First-principles data

r²SCAN+U predicts that GeV(BO3)2 in #148 has a V NQCC (absolute value) of 1.70 MHz, a highest ν_NQR(V) of 0.365 MHz, an electric field gradient (EFG) Vzz at boron nuclei of 2.82 ×10²¹ V/m², an asymmetry parameter of the electric field gradient at B of 0.00, a B NQCC (absolute value) of 2.77 MHz and a highest ν_NQR(B) of 1.38 MHz.
r²SCAN+rVV10 predicts that RbCuTe in #187 has a Cu NQCC (absolute value) of 51.7 MHz, a highest ν_NQR(Cu) of 25.8 MHz, an electric field gradient (EFG) Vzz at tellurium nuclei of -13.4 ×10²¹ V/m² and an asymmetry parameter of the electric field gradient at Te of 0.00.
r²SCAN gives Mg2Ir5InSi2 in #127 an In NQCC (absolute value) of 44.5 MHz, a highest ν_NQR(In) of 7.42 MHz, an electric field gradient (EFG) Vzz at silicon nuclei of -2.63 ×10²¹ V/m² and an asymmetry parameter of the electric field gradient at Si of 0.64.
r²SCAN+U+rVV10 predicts that MnCl2·2H2O in #12 has an O NQCC (absolute value) of 9.78 MHz, a highest ν_NQR(O) of 2.76 MHz, an electric field gradient (EFG) Vzz at hydrogen nuclei of 3.79 ×10²¹ V/m², an asymmetry parameter of the electric field gradient at H of 0.14, a H NQCC (absolute value) of 0.262 MHz and a highest ν_NQR(H) of 0.206 MHz.
r²SCAN predicts that Co3InB in #221 has an In NQCC (absolute value) of 23.7 MHz, a highest ν_NQR(In) of 3.94 MHz, an electric field gradient (EFG) Vzz at boron nuclei of -0.09 ×10²¹ V/m², an asymmetry parameter of the electric field gradient at B of 0.00, a B NQCC (absolute value) of 0.087 MHz and a highest ν_NQR(B) of 0.043 MHz.
r²SCAN predicts that Ti3Ta2MoB4 in #38 has a Mo NQCC (absolute value) of 1.57 MHz and a highest ν_NQR(Mo) of 0.471 MHz.
r²SCAN+U gives LiNpO2(AsO4) in P-1 an As NQCC (absolute value) of 10.2 MHz and a highest ν_NQR(As) of 5.10 MHz.
r²SCAN gives CaLaPdSi2 in #12 a La NQCC (absolute value) of 34.7 MHz, a highest ν_NQR(La) of 7.29 MHz, an electric field gradient (EFG) Vzz at palladium nuclei of 16.6 ×10²¹ V/m², an asymmetry parameter of the electric field gradient at Pd of 0.16, a Pd NQCC (absolute value) of 264 MHz and a highest ν_NQR(Pd) of 78.9 MHz.
r²SCAN+U gives Mg14NiMnO16 in #123 a Mn NQCC (absolute value) of 15.9 MHz and a highest ν_NQR(Mn) of 4.76 MHz.
r²SCAN gives ZrAuZnGa in Pmmm a Zn NQCC (absolute value) of 10.0 MHz, a highest ν_NQR(Zn) of 2.99 MHz, an electric field gradient (EFG) Vzz at gallium nuclei of 9.93 ×10²¹ V/m², an asymmetry parameter of the electric field gradient at Ga of 0.42, a Ga NQCC (absolute value) of 41.1 MHz and a highest ν_NQR(Ga) of 21.1 MHz.
r²SCAN+U predicts that CuTcF7 in #15 has a Tc NQCC (absolute value) of 31.3 MHz and a highest ν_NQR(Tc) of 4.90 MHz.
r²SCAN predicts that NaSb(CO3)(SO4) in #4 has a S NQCC (absolute value) of 4.49 MHz and a highest ν_NQR(S) of 2.28 MHz.
r²SCAN gives Sr3Ni4Sb4 in #217 a Ni NQCC (absolute value) of 13.4 MHz, a highest ν_NQR(Ni) of 6.71 MHz, an electric field gradient (EFG) Vzz at antimony nuclei of 0.06 ×10²¹ V/m², an asymmetry parameter of the electric field gradient at Sb of 0.00, a Sb NQCC (absolute value) of 0.752 MHz and a highest ν_NQR(Sb) of 0.226 MHz.
r²SCAN gives Ni9CuGa2 in #123 a Ga NQCC (absolute value) of 1.47 MHz and a highest ν_NQR(Ga) of 0.737 MHz.
r²SCAN gives MnScInS3 in #63 a Sc NQCC (absolute value) of 14.2 MHz, a highest ν_NQR(Sc) of 3.03 MHz, an electric field gradient (EFG) Vzz at indium nuclei of -3.13 ×10²¹ V/m², an asymmetry parameter of the electric field gradient at In of 0.33, an In NQCC (absolute value) of 58.5 MHz and a highest ν_NQR(In) of 9.66 MHz.
r²SCAN gives CrPd4Cu3 in #123 a Pd NQCC (absolute value) of 51.5 MHz and a highest ν_NQR(Pd) of 14.9 MHz.